Simulation summary

Ba2HfOsO6 (space group Fm-3m) by DFT (r2SCAN) => atomic volume 14 Å3/atom